According to r²SCAN+rVV10, the (0001) facet of rhombohedral Ni3S2 (14.0 Å thin film) has an average DOS within approximately ±0.2 eV of the Fermi level of 0.664 states/eV per atom.

According to DFT-PBE, the (001) surface of Ti2NbCN2 (space group Immm) (13.7 Å film) has a vacuum work function of 3.16 eV.

According to PBE+D3(BJ), a sheet of Sn2S3Se (space group Cm) (1 layer) (remark: doubtful) has an E_vac − E_VBM of 6.21 eV.

At the rev-vdW-DF2 level, a Si substitutional on Al in In2AlGaTe4 (space group P3m1, #156) (1/4 substitution) (remark: doubtful: the moment doesn't fit the electron count, so bands are partly filled on this k-mesh) shows a total magnetization of the cell of 0.731 μ_B and a maximum spin magnetic moment on a single atom of 0.099 μ_B.

At the DFT-PBEsol level, a neutral Ga-on-In antisite defect (site 1 of 3) in Al4In7GaN12 (space group P3m1, #156) (simulation box of 24 atoms) shows a calculated maximum gap around the Fermi energy of 0.483 eV and a calculated energy gap between occupied and unoccupied states of 0.483 eV.

At the DFT-PBE level, a Co substitutional on Si (site 3 of 6) in Si6Ge5Sn (space group P3m1, #156) (1/18 substitution) (remark: doubtful: it includes the strain energy of another functional's geometry) shows an energy of substitution of 1.55 eV.

According to DFT-r2SCAN, Cu substituting for Zn (site 3 of 5) in CdZn5Se5Te (space group Cm) (10% Cu) has a cell parameter a of 15.28 Å, a b lattice parameter of 4.045 Å, a cell parameter along the c axis of 9.841 Å, an average distance from the dopant site to its 4 nearest neighbors of 2.425 Å and a volume change per atom of -1.031 %.

At the HSE06+D3(BJ) level, the (110) facet of β-SiC (slab thickness 9.2 Å, H-passivated) shows an electron affinity (EA) of 2.77 eV.

According to PBE0@PBE, the (11-20) facet of ZnSiN2 (space group P3m1, #156) (6.1 Å thin film) has an E_vac − E_VBM of 6.78 eV.

According to HSE06@PBE, the (100) surface of Pb5S4Se (space group C2/m) (18.5 Å film) (remark: doubtful: the step to a band edge, which was taken from another method's bands, may not hold here) has an electron affinity (EA) of 3.73 eV.

According to DFT-PBEsol, Ge3Si5 (space group Cm) has an E_form of 0.01 eV/atom.

At the DFT-PBE level, the (010) surface of Ga3P2As (space group Imm2) (11.8 Å film) shows an E_vac − E_VBM of 5.11 eV.

At the DFT-PBEsol level, neutral Cu at an interstitial site in GaAlPSb (space group Pmm2, #25) (simulation box of 32 atoms) shows a largest host-atom relaxation distance of 0.131 Å.

At the DFT (LDA) level, neutral C at an interstitial site in PdZn (space group R-3m, #166) (supercell of 32 atoms, under palladium-rich conditions) (remark: doubtful) shows a formation enthalpy of 3.01 eV.

According to DFT-r2SCAN, a neutral Nb-site vacancy in TaNbCN (space group P3m1, #156) (simulation box of 36 atoms) has an average DOS within approximately ±0.4 eV of the Fermi level of 0.460 states/eV per atom.

According to PBE+D3(BJ), BiSbS2I2 (space group Pmc21, #26) has an E_form of -0.60 eV/atom.

At the PBE+D3(BJ) level, the (0001) facet of alpha-Ga2O3 (4.5 Å thin film) shows an E_vac − E_VBM of 6.19 eV.

According to rev-vdW-DF2, a nanosheet of Sc2Ge2S5 (space group P-3m1, #164) (2-layer slab) has an electron affinity (EA) of 5.20 eV.

At the DFT-PBE level, the (100) surface of RuIr6 (space group C2/m) (12.7 Å film) shows a vacuum work function of 5.08 eV.

According to DFT-PBE, the (110) surface of Cr (space group Im-3m) (10.1 Å film) (remark: doubtful) has an E_surf of 3.26 J/m2. Experimentally, Cr (bcc, Im-3m) has a mean surface energy of 2.2 J/m².

At the DFT-PBE level, the (001) facet of S-phase MgCuAl2 (3.5 Å thin film) shows an average DOS within approximately ±0.2 eV of the Fermi level of 0.780 states/eV per atom.

According to DFT-PBEsol, the (010) facet of TiMoCo (space group Ima2, #46) (5.8 Å thin film) has a vacuum work function of 3.72 eV.

According to DFT (LDA), an Al substitutional on Ir in Na2IrO3 (space group C2/m, #12) (dopant: Al, 25%) has a maximum spin magnetic moment on a single atom of 0.385 μ_B.

According to DFT (LDA), TiMo2SiC4 (space group P3m1, #156) has an average DOS within approximately ±0.4 eV of the Fermi level of 0.505 states/eV per atom.